DFT results

Within HSE06, monoclinic AuK2Na3O4 [C2/m, #12] is found to have a calculated minimum direct energy gap of 3.65 eV.
tetragonal Bi2FNa2Yb2 [I4/mmm, #139] was studied in r2SCAN, where its calculated density equals 6.96 g cm⁻³, its decomposition energy (negative if stable) equals 76 meV per atom, its cohesion energy equals 3.05 eV atom⁻¹ and its density of states at the Fermi energy equals 0.97 per eV per atom.
Within r²SCAN+rVV10, chalcopyrite As2MgSn is found to have a calculated minimum direct energy gap of 1.01 eV.
Within r2SCAN, cubic Co8Ga3Ta5 [Pm-3m, #221] is found to have a net magnetic moment μ of 0.62 μB/atom.
orthorhombic Cl4FeTl [Pmn21, #31] was studied in PBE, where its maximum local magnetic moment equals 3.62 μ_B, its volume magnetization μ0M equals 0.00 T and its energetic preference for ferromagnetism over the lowest-lying alternative ordering equals -4.4 meV per magnetic atom.
monoclinic Mn2O13V4 [C2/m, #12] was studied in r²SCAN+U, where its maximum local magnetic moment equals 3.26 μ_B, its volume magnetization μ0M equals 0.00 T and its energetic preference for ferromagnetism over the lowest-lying alternative ordering equals -4 meV per magnetic atom.
V3Al [Pm-3m] was studied in r2SCAN, where its volume per atom equals 13.8 Å^3/atom.
monoclinic B2KNaS4 [C2, #5] was studied in HSE06, where its calculated E_gap equals 3.64 eV.
trigonal Bi4Li4U3 [P-3m1, #164] was studied in PBE, where its calculated E_gap equals 0.00 eV.
Within PBE, orthorhombic Sb3VZr4 [Cmcm, #63] is found to have a maximum local magnetic moment of 1.95 μ_B, a volume magnetization μ0M of 0.00 T, an absolute spin polarisation at the Fermi level of 0.0 % and an energetic preference for ferromagnetism over the lowest-lying alternative ordering of -31 meV per magnetic atom.
Within PBE+U, monoclinic Cl3CrNa [Cc, #9] is found to have a net magnetic moment μ of 0.80 μB/atom.
Within HSE06, monoclinic Br6CaRa2 [P21/c, #14] is found to have a calculated minimum direct energy gap of 5.44 eV.